Ni2CuZn3 (space group P4/mmm) by GGA-PBEsol → volume per atom 11.8 Å^3/atom
WMoTeSe3 (space group Cm), neutral point defect O_{i}, 24-atom cell, chemical potentials of the pure elements by rVV10 → E_f 0.13 eV